Compound; Space group; Case; Theory; Result
LaPt4Zn6; P-6m2; Ag substituting for Zn (11-fold site), 1 in 18; DFT-PBEsol; substitution energy 0.90 eV
Rb2TeSe2 (110); No. 36; 12.7 Å thick; DFT (LDA); calculated E_gap 1.04 eV
Sr2MgAu; No. 123; -; DFT-HSE06; calculated E_gap 0.00 eV
wurtzite cadmium(II) telluride; No. 186; cobalt substitutional on cadmium (CoCd), 1 out of 18; DFT-r2SCAN; substitution energy 1.26 eV
TaCoNi2; I-4m2; -; EAM (force field); "modulus of rigidity (Hill average) 79.73 GPa; Hill-averaged Young's modulus 212.9 GPa; single-crystal elastic constant C11 291.7 GPa; single-crystal elastic constant C12 208.2 GPa; single-crystal elastic constant C13 170.7 GPa; single-crystal elastic constant C33 266.4 GPa"
Ca3Mg2Al; No. 123; -; DFT-r2SCAN; DOS within ~0.2 eV of EF 0.640 states/eV per atom
MgIr4Zn2Ga; No. 123; lead substitutional on gallium (PbGa), 1 out of 4; DFT-HSE06; DOS within ~0.4 eV of EF 0.259 states/eV per atom
Sc2ZrAlC; No. 123; neutral scandium vacancy (VSc), 30-atom simulation cell; DFT-PBEsol; DOS within ~0.4 eV of EF 0.413 states/eV per atom
Ba3Ti2SnO9; Cmm2; neutral O vacancy (next to 2 Ti), 30-atom cell; DFT-PBEsol; "total magnetization of the cell 1.919 μ_B; largest local magnetic moment (spin contribution) 0.224 μ_B"
MnFe5Ni4; Pmmm; -; DFT-r2SCAN; magnetic moment 2.06 μB per atom
NbW2CN2; No. 38; -; DFT-r2SCAN; enthalpy of formation -0.66 eV/atom
K2HgCl4; No. 12; -; DFT-r2SCAN; calculated lowest direct band-gap energy E_dir 3.292 eV